DFT results

amorphous InGaZnO4 (cooled at 270 K/ps), O atom (bonded to 1 In, 1 Ga and 1 Zn at 1.81 to 2.16 Å), defect-free, quenched sample 5
functional: r2SCAN meta-GGA
remark: such values missed their lab check; a learned potential made the glass; the sign means little, as η is near 1
C_Q(¹⁷O): 4.05 MHz
electric field gradient asymmetry parameter: 0.97